Compound; Space group; System; Functional; Remark; ΔEf [eV]
La6CO5; C2/m; neutral H interstitial, 36-atom cell, from the pure elements; TM; doubtful: it includes the strain energy of another functional's geometry; -0.1